## BAs in F-43m, #216, under uniaxial tension along [210], all other stress components relaxed
RPBE results
remark: the same calculation in r2SCAN missed its lab check
ideal tensile strength (first peak of the true stress): 31.7 GPa